Calculated properties

amorphous InGaZnO4 (cooled at 270 K/ps), Zn atom (neighbours O at 1.89, 1.97 and 1.99 Å; H at 1.66 Å; nearest metal Zn at 2.84 Å; 1.66 Å from the defect) at an O vacancy holding one H (charge +1; as H on metal; the missing O was bonded to 2 In and 2 Zn; nearest metals Zn at 1.8 Å, Zn at 1.8 Å, In at 2.6 Å, In at 2.7 Å and Ga at 2.8 Å) | r2SCAN (remark: such values missed their lab check; a learned potential made the glass) | ⁶⁷Zn quadrupolar coupling constant C_Q 10.4 MHz | EFG tensor asymmetry 0.84